Simulation summary

orthorhombic CoFrSe<sub>3</sub>Yb in Cmcm
functional: r2SCAN+rVV10
distance between the nearest cobalt and selenium atoms: 2.38 Å
distance between the nearest ytterbium and selenium atoms: 2.81 Å
distance between the nearest francium and selenium atoms: 3.67 Å

monoclinic GePtSiY<sub>2</sub> in C2/m
functional: r²SCAN
distance between the nearest platinum and silicon atoms: 2.46 Å
shortest Ge–Ge bond length: 2.62 Å
distance between the nearest yttrium and platinum atoms: 2.97 Å
distance between the nearest yttrium and germanium atoms: 2.98 Å